First-principles data

| compound | space group | case | method | remark | isotropic ¹¹B hyperfine coupling constant [MHz] | A_dip(¹¹B) (A∥ = A_iso + 2A_dip) [MHz] |
|---|---|---|---|---|---|---|
| h-BN | P63/mmc | O on N's site next to interstitial H, at the measured lattice, charge +1, spin 1/2, about Cs symmetry, nucleus: B with 3 N at 1.44 to 1.46 Å, 2.35 Å from the atom with the most spin, mean of 2 alike | HSE | in a test radical the isotropic part was over 25% off the all-electron value | -3.68 | 1.18 |